DFT results

Task: estimate the r2SCAN result for interstitial hydrogen next to an oxygen-for-arsenic substitution in zinc-blende aluminum arsenide (charge 0).
Answer: atoms-in-molecules (AIM) charge of one aluminum atom 1.5 Å from the defect's center 2.12 e, Bader charge on a single Al atom at 2.5 Å from the defect centre, the lower of 2 distinct values there 2.02 e, mean net Bader charge of 2 aluminum atoms located 2.5 Å from the center of the defect (algebraically higher of 2 site types there) 2.11 e, mean QTAIM charge q(As) of 2 atoms 3.5 Å from the centre of the defect -1.95 e, mean QTAIM charge q(As) of 3 atoms 3.8 Å from the centre of the defect -1.96 e and mean QTAIM charge q(As) of 2 atoms 3.9 Å from the centre of the defect -2.00 e

Task: estimate the r2SCAN on r2SCAN+rVV10 geometries result for a surface Al atom (bonded to 3 N and F; 1.8 Å below the adsorbate-free surface's top heavy atom) beside intact adsorbed WF6 on AlN(0001), with three F for every four top Al atoms (coverage 1.00 per nm²) (remark: the slab has an unscreened polarization field; a bond of the surface opens).
Answer: ground-state partial charge on Al from Bader analysis 2.43 e and atoms-in-molecules (AIM) charge on Al with the core vacancy present and its charge counted 2.69 e

Task: estimate the r2SCAN on r2SCAN+rVV10 geometries result for a surface Al atom (bonded to 9 Al, and to W of the adsorbate; 0.1 Å above the adsorbate-free surface's top heavy atom; one of 3 alike) beside the adsorbed product of the step W(CO)6 → W(CO)5* + CO* on bare Al(111) (coverage 0.91 per nm²) (remark: the product may have lower forms).
Answer: ground-state partial charge on Al from Bader analysis 0.19 e and atoms-in-molecules (AIM) charge on Al with the core vacancy present and its charge counted -1.17 e

Q: What does r2SCAN on r2SCAN+rVV10 geometries give for an Al atom (in CH3Al; bonded to C, and to 3 O of the surface) of the adsorbed product of the step AlMe2* → AlMe* + Me* (earlier: AlMe3 monomer dissociates at its bond to Me) on pristine wurtzite ZnO(101̄0) (coverage 0.75 per nm²) (remark: the product may have lower forms)?
A: The ground-state partial charge on Al from Bader analysis is 2.41 e, the atoms-in-molecules (AIM) charge on Al with the core vacancy present and its charge counted is 2.72 e and the Bader electron gain ΔN of the adsorbate in response to core ionization (overestimates the transferred charge) is 0.35.

Task: estimate the r2SCAN result for vacancy-mediated aluminum diffusion in vanadium nitride [P6̄m2, No. 187] (starting from Al on N's site and a vacancy of N, whose lowest pair has Al moved to V's site) (remark: a structure wasn't relaxed in its final electronic state).
Answer: Bader charge on Al in the most stable configuration 2.13 e, μ(Al) in the lowest-energy state 0 μB, relaxation volume in the lowest-energy state 10.6 Å3, minimum Al-N distance in the ground state 1.82 angstrom and minimum Al-V distance in the ground state 2.21 angstrom

Task: estimate the r2SCAN result for interstitial iridium in alpha-alumina [R3̄c, No. 167] (charge +1).
Answer: mean QTAIM charge q(Al) of 2 atoms 2.7 Å from the centre of the defect 2.50 e, atoms-in-molecules (AIM) charge of one aluminum atom 2.8 Å from the defect's center 2.51 e, atoms-in-molecules (AIM) charge of one aluminum atom 2.9 Å from the defect's center 2.51 e, atoms-in-molecules (AIM) charge of one aluminum atom 3.0 Å from the defect's center 2.51 e, atoms-in-molecules (AIM) charge of one oxygen atom 3.0 Å from the defect's center -1.67 e and atoms-in-molecules (AIM) charge of one aluminum atom 3.1 Å from the defect's center 2.51 e

Task: estimate the r2SCAN result for a titanium-for-hafnium substitution next to an aluminum-for-hafnium substitution in HZO [Pc, No. 7] (polar orthorhombic phase, Hf and Zr in alternate (001) planes, charge -1, atom: Al with 6 O at 1.89 to 2.15 Å, part of the defect).
Answer: ground-state q_Bader(Al) 2.52 e

Q: What does r2SCAN give for an Al atom (bonded to 4 O at 1.75 to 1.85 Å; 3.4 Å into the amorphous Al2O3 from the electrode's outer plane) in a stack of amorphous Al2O3 between TaN(001) electrodes (remark: one small model of the interface; the stack has a lower, rebuilt form)?
A: The Bader partial charge q of aluminum (ground state) is 2.58 e and the change in the atom's electron count on creating its core hole, for bands within about 1 eV of the Fermi level is 0.12.